DFT results

orthorhombic Ba(OH)Cl [Pnma], holes; r2SCAN + spin-orbit coupling; Seebeck coefficient at 900 K (doping 1e+18 per cm³) 850 μV/K; Seebeck coefficient at 900 K (doping 1e+19 per cm³) 652 μV/K; Seebeck coefficient at 900 K (doping 1e+20 per cm³) 454 μV/K; Seebeck coefficient at 900 K (doping 1e+21 per cm³) 256 μV/K
tetragonal AgCuAl2Se4 [I-42m], holes; HSE06 + spin-orbit coupling; Seebeck coefficient at 900 K (doping 1e+18 per cm³) 723 μV/K; Seebeck coefficient at 900 K (doping 1e+19 per cm³) 526 μV/K; Seebeck coefficient at 900 K (doping 1e+20 per cm³) 333 μV/K; Seebeck coefficient at 900 K (doping 1e+21 per cm³) 165 μV/K
monoclinic Ir4Si5 [P21/m], conduction electrons; r2SCAN + spin-orbit coupling (remark: The undoped crystal's own electrons and holes change the coefficient by 10 μV/K or more up to 10²¹ per cm³ at 300 K, up to 10²¹ at 600 K and up to 10²¹ at 900 K, and the second set's often at heavier doping and lower temperature too. Those values hang on the overlap, and on giving electrons and holes the same relaxation time. HSE06 gives these bands no gap); Seebeck coefficient at 900 K (doping 1e+18 per cm³) -4 μV/K; Seebeck coefficient at 900 K (doping 1e+19 per cm³) -4 μV/K; Seebeck coefficient at 900 K (doping 1e+20 per cm³) -4 μV/K; Seebeck coefficient at 900 K (doping 1e+21 per cm³) -1 μV/K
cubic Ba4O3 [P-43m], conduction electrons; HSE06 + spin-orbit coupling; Seebeck coefficient at 900 K (doping 1e+18 per cm³) -77 μV/K; Seebeck coefficient at 900 K (doping 1e+19 per cm³) -162 μV/K; Seebeck coefficient at 900 K (doping 1e+20 per cm³) -267 μV/K; Seebeck coefficient at 900 K (doping 1e+21 per cm³) -100 μV/K
MoSi2-type OsAl2, conduction electrons; r2SCAN + spin-orbit coupling (remark: The undoped crystal's own electrons and holes change the coefficient by 10 μV/K or more up to 10¹⁹ per cm³ at 600 K and up to 10²⁰ at 900 K, and the second set's often at heavier doping and lower temperature too. Those values, of which some even have their sign reversed, hang on the gap, and on giving electrons and holes the same relaxation time. HSE06 gives these bands a gap of 1.05 eV); Seebeck coefficient at 900 K (doping 1e+18 per cm³) 141 μV/K; Seebeck coefficient at 900 K (doping 1e+19 per cm³) -122 μV/K; Seebeck coefficient at 900 K (doping 1e+20 per cm³) -346 μV/K; Seebeck coefficient at 900 K (doping 1e+21 per cm³) -180 μV/K
monoclinic Lu(OH)2Cl [P21/m], conduction electrons; r2SCAN + spin-orbit coupling; Seebeck coefficient at 900 K (doping 1e+18 per cm³) -656 μV/K; Seebeck coefficient at 900 K (doping 1e+19 per cm³) -458 μV/K; Seebeck coefficient at 900 K (doping 1e+20 per cm³) -265 μV/K; Seebeck coefficient at 900 K (doping 1e+21 per cm³) -105 μV/K
orthorhombic YAlS3 [Pnma], conduction electrons; r2SCAN + spin-orbit coupling; Seebeck coefficient at 900 K (doping 1e+18 per cm³) -750 μV/K; Seebeck coefficient at 900 K (doping 1e+19 per cm³) -552 μV/K; Seebeck coefficient at 900 K (doping 1e+20 per cm³) -355 μV/K; Seebeck coefficient at 900 K (doping 1e+21 per cm³) -165 μV/K
orthorhombic SrZn2O3 [Immm], holes; HSE06 + spin-orbit coupling; Seebeck coefficient at 900 K (doping 1e+18 per cm³) 762 μV/K; Seebeck coefficient at 900 K (doping 1e+19 per cm³) 564 μV/K; Seebeck coefficient at 900 K (doping 1e+20 per cm³) 366 μV/K; Seebeck coefficient at 900 K (doping 1e+21 per cm³) 172 μV/K
trigonal Ba3Zr2TiO9 [P-3m1], holes; HSE06 + spin-orbit coupling; Seebeck coefficient at 900 K (doping 1e+18 per cm³) 842 μV/K; Seebeck coefficient at 900 K (doping 1e+19 per cm³) 644 μV/K; Seebeck coefficient at 900 K (doping 1e+20 per cm³) 446 μV/K; Seebeck coefficient at 900 K (doping 1e+21 per cm³) 248 μV/K
monoclinic Ga4SnO8 [C2/m], holes; r2SCAN + spin-orbit coupling; Seebeck coefficient at 900 K (doping 1e+18 per cm³) 814 μV/K; Seebeck coefficient at 900 K (doping 1e+19 per cm³) 615 μV/K; Seebeck coefficient at 900 K (doping 1e+20 per cm³) 417 μV/K; Seebeck coefficient at 900 K (doping 1e+21 per cm³) 220 μV/K
alpha-Bi(SeO3)Cl, holes; r2SCAN + spin-orbit coupling (remark: The holes are so heavy that they may hop rather than move in bands, which the calculation assumes); Seebeck coefficient at 900 K (doping 1e+18 per cm³) 832 μV/K; Seebeck coefficient at 900 K (doping 1e+19 per cm³) 634 μV/K; Seebeck coefficient at 900 K (doping 1e+20 per cm³) 435 μV/K; Seebeck coefficient at 900 K (doping 1e+21 per cm³) 235 μV/K
cubic perovskite KCdF3, conduction electrons; r2SCAN + spin-orbit coupling; Seebeck coefficient at 900 K (doping 1e+18 per cm³) -540 μV/K; Seebeck coefficient at 900 K (doping 1e+19 per cm³) -343 μV/K; Seebeck coefficient at 900 K (doping 1e+20 per cm³) -160 μV/K
monoclinic Sr2Ca(BO3)2 [C2/m], conduction electrons; r2SCAN + spin-orbit coupling; Seebeck coefficient at 900 K (doping 1e+18 per cm³) -578 μV/K; Seebeck coefficient at 900 K (doping 1e+19 per cm³) -380 μV/K; Seebeck coefficient at 900 K (doping 1e+20 per cm³) -193 μV/K; Seebeck coefficient at 900 K (doping 1e+21 per cm³) -61 μV/K
trigonal SrMgCr2O8 [P-3m1], conduction electrons; HSE06 + spin-orbit coupling (remark: The electrons are so heavy that they may hop rather than move in bands, which the calculation assumes); Seebeck coefficient at 900 K (doping 1e+18 per cm³) -860 μV/K; Seebeck coefficient at 900 K (doping 1e+19 per cm³) -662 μV/K; Seebeck coefficient at 900 K (doping 1e+20 per cm³) -463 μV/K; Seebeck coefficient at 900 K (doping 1e+21 per cm³) -264 μV/K
rhombohedral MgS [R3m], conduction electrons; r2SCAN + spin-orbit coupling; Seebeck coefficient at 900 K (doping 1e+18 per cm³) -476 μV/K; Seebeck coefficient at 900 K (doping 1e+19 per cm³) -281 μV/K; Seebeck coefficient at 900 K (doping 1e+20 per cm³) -114 μV/K
rhombohedral LaAl3(BO3)4 [R32], holes; r2SCAN + spin-orbit coupling; Seebeck coefficient at 900 K (doping 1e+18 per cm³) 763 μV/K; Seebeck coefficient at 900 K (doping 1e+19 per cm³) 565 μV/K; Seebeck coefficient at 900 K (doping 1e+20 per cm³) 367 μV/K; Seebeck coefficient at 900 K (doping 1e+21 per cm³) 177 μV/K
La2NCl3 [Ibam], electrons; r2SCAN + spin-orbit coupling; Seebeck coefficient at 900 K (doping 1e+18 per cm³) -761 μV/K; Seebeck coefficient at 900 K (doping 1e+19 per cm³) -562 μV/K; Seebeck coefficient at 900 K (doping 1e+20 per cm³) -365 μV/K; Seebeck coefficient at 900 K (doping 1e+21 per cm³) -171 μV/K
Ca2WO5 [C2], electrons; r2SCAN + spin-orbit coupling; Seebeck coefficient at 900 K (doping 1e+18 per cm³) -786 μV/K; Seebeck coefficient at 900 K (doping 1e+19 per cm³) -588 μV/K; Seebeck coefficient at 900 K (doping 1e+20 per cm³) -390 μV/K; Seebeck coefficient at 900 K (doping 1e+21 per cm³) -194 μV/K
LuIrSi [Pnma], electrons; HSE06 + spin-orbit coupling; Seebeck coefficient at 900 K (doping 1e+18 per cm³) -13 μV/K; Seebeck coefficient at 900 K (doping 1e+19 per cm³) -13 μV/K; Seebeck coefficient at 900 K (doping 1e+20 per cm³) -14 μV/K; Seebeck coefficient at 900 K (doping 1e+21 per cm³) -22 μV/K
tetragonal Ba3SiO5 [I4/mcm], conduction electrons; r2SCAN + spin-orbit coupling; Seebeck coefficient at 900 K (doping 1e+18 per cm³) -762 μV/K; Seebeck coefficient at 900 K (doping 1e+19 per cm³) -564 μV/K; Seebeck coefficient at 900 K (doping 1e+20 per cm³) -365 μV/K; Seebeck coefficient at 900 K (doping 1e+21 per cm³) -164 μV/K
BaH2 [P63/mmc], electrons; HSE06 + spin-orbit coupling; Seebeck coefficient at 900 K (doping 1e+18 per cm³) -648 μV/K; Seebeck coefficient at 900 K (doping 1e+19 per cm³) -450 μV/K; Seebeck coefficient at 900 K (doping 1e+20 per cm³) -257 μV/K; Seebeck coefficient at 900 K (doping 1e+21 per cm³) -97 μV/K
Sr2Ti3O8 [C2/m], holes; r2SCAN + spin-orbit coupling; Seebeck coefficient at 900 K (doping 1e+18 per cm³) 840 μV/K; Seebeck coefficient at 900 K (doping 1e+19 per cm³) 642 μV/K; Seebeck coefficient at 900 K (doping 1e+20 per cm³) 444 μV/K; Seebeck coefficient at 900 K (doping 1e+21 per cm³) 250 μV/K
tetragonal Sr2TeF2 [I4/mmm], holes; HSE06 + spin-orbit coupling; Seebeck coefficient at 900 K (doping 1e+18 per cm³) 771 μV/K; Seebeck coefficient at 900 K (doping 1e+19 per cm³) 573 μV/K; Seebeck coefficient at 900 K (doping 1e+20 per cm³) 374 μV/K; Seebeck coefficient at 900 K (doping 1e+21 per cm³) 177 μV/K
trigonal Ba2Zn2O2TeSe [P3m1], holes; r2SCAN + spin-orbit coupling; Seebeck coefficient at 900 K (doping 1e+18 per cm³) 529 μV/K; Seebeck coefficient at 900 K (doping 1e+19 per cm³) 332 μV/K; Seebeck coefficient at 900 K (doping 1e+20 per cm³) 145 μV/K; Seebeck coefficient at 900 K (doping 1e+21 per cm³) 68 μV/K
HfS2 [R-3m], holes; r2SCAN + spin-orbit coupling (remark: The undoped crystal's own electrons and holes change the coefficient by 10 μV/K or more up to 10¹⁸ per cm³ at 900 K, and the second set's often at heavier doping and lower temperature too. Those values hang on the gap, and on giving electrons and holes the same relaxation time. r2SCAN usually makes a gap too narrow. HSE06 gives these bands a gap of 1.75 eV); Seebeck coefficient at 900 K (doping 1e+18 per cm³) 695 μV/K; Seebeck coefficient at 900 K (doping 1e+19 per cm³) 529 μV/K; Seebeck coefficient at 900 K (doping 1e+20 per cm³) 332 μV/K; Seebeck coefficient at 900 K (doping 1e+21 per cm³) 146 μV/K
tetragonal Mg2HgZnS4 [I-42m], holes; r2SCAN + spin-orbit coupling; Seebeck coefficient at 900 K (doping 1e+18 per cm³) 784 μV/K; Seebeck coefficient at 900 K (doping 1e+19 per cm³) 585 μV/K; Seebeck coefficient at 900 K (doping 1e+20 per cm³) 388 μV/K; Seebeck coefficient at 900 K (doping 1e+21 per cm³) 198 μV/K
orthorhombic SrYAl3O7 [Cmm2], conduction electrons; HSE06 + spin-orbit coupling; Seebeck coefficient at 900 K (doping 1e+18 per cm³) -536 μV/K; Seebeck coefficient at 900 K (doping 1e+19 per cm³) -340 μV/K; Seebeck coefficient at 900 K (doping 1e+20 per cm³) -158 μV/K
hexagonal CaZnOSe [P63mc], conduction electrons; HSE06 + spin-orbit coupling; Seebeck coefficient at 900 K (doping 1e+18 per cm³) -450 μV/K; Seebeck coefficient at 900 K (doping 1e+19 per cm³) -257 μV/K; Seebeck coefficient at 900 K (doping 1e+20 per cm³) -100 μV/K
orthorhombic Ba3AlP3 [Cmce], holes; r2SCAN + spin-orbit coupling (remark: The undoped crystal's own electrons and holes change the coefficient by 10 μV/K or more up to 10¹⁸ per cm³ at 900 K, and the second set's often at heavier doping and lower temperature too. Those values hang on the gap, and on giving electrons and holes the same relaxation time. r2SCAN usually makes a gap too narrow. HSE06 gives these bands a gap of 1.31 eV); Seebeck coefficient at 900 K (doping 1e+18 per cm³) 286 μV/K; Seebeck coefficient at 900 K (doping 1e+19 per cm³) 518 μV/K; Seebeck coefficient at 900 K (doping 1e+20 per cm³) 331 μV/K; Seebeck coefficient at 900 K (doping 1e+21 per cm³) 145 μV/K
monoclinic LiCaMgSiN3 [C2/m], holes; HSE06 + spin-orbit coupling; Seebeck coefficient at 900 K (doping 1e+18 per cm³) 705 μV/K; Seebeck coefficient at 900 K (doping 1e+19 per cm³) 507 μV/K; Seebeck coefficient at 900 K (doping 1e+20 per cm³) 312 μV/K; Seebeck coefficient at 900 K (doping 1e+21 per cm³) 139 μV/K
BaSnSi2O6 [Cmcm], holes; r2SCAN + spin-orbit coupling (remark: The holes are so heavy that they may hop rather than move in bands, which the calculation assumes); Seebeck coefficient at 900 K (doping 1e+18 per cm³) 830 μV/K; Seebeck coefficient at 900 K (doping 1e+19 per cm³) 632 μV/K; Seebeck coefficient at 900 K (doping 1e+20 per cm³) 433 μV/K; Seebeck coefficient at 900 K (doping 1e+21 per cm³) 231 μV/K
tetragonal Rb2PtH4 [P42/mnm], holes; r2SCAN + spin-orbit coupling (remark: The holes are so heavy that they may hop rather than move in bands, which the calculation assumes); Seebeck coefficient at 900 K (doping 1e+18 per cm³) 848 μV/K; Seebeck coefficient at 900 K (doping 1e+19 per cm³) 650 μV/K; Seebeck coefficient at 900 K (doping 1e+20 per cm³) 451 μV/K; Seebeck coefficient at 900 K (doping 1e+21 per cm³) 248 μV/K